Calculated properties

S2 Se2 Sn1 W1 (No. 156) by rev-vdW-DF2 -> density of states within about 0.4 eV of the Fermi level 0.255 states/eV per atom
Ge2SbGaTe5 (P3m1), neutral Te vacancy (next to 6 Ge), 36-atom cell by DFT-LDA -> density of states within about 0.4 eV of the Fermi level 0.340 states/eV per atom
Ge11 Sn5 (No. 25), Sb on the Sn site (site 1 of 3), 1-in-10 replacement by DFT (PBEsol) -> density of states within about 0.4 eV of the Fermi level 0.129 states/eV per atom
Zr2TiN3 (P2/m), neutral Zr vacancy (site 3 of 3), 24-atom cell by r2SCAN meta-GGA -> density of states within about 0.4 eV of the Fermi level 0.333 states/eV per atom
CuAu3Ag2Sn2 (Pn-3m) by r2SCAN meta-GGA -> density of states within about 0.4 eV of the Fermi level 0.234 states/eV per atom
Co1 O2 Zn1 (No. 115) by DFT (PBEsol) -> density of states within about 0.4 eV of the Fermi level 0.281 states/eV per atom, largest spin moment on one atom 2.096 μB
orthorhombic PdS2 (Pbca), Cl substituting for S, 1 in 16 by r2SCAN meta-GGA -> density of states within about 0.4 eV of the Fermi level 0.219 states/eV per atom
Ag1 Co2 Ta1 (No. 123), vanadium on the Ta site, 25% V doping by DFT (PBE) -> density of states within about 0.4 eV of the Fermi level 0.637 states/eV per atom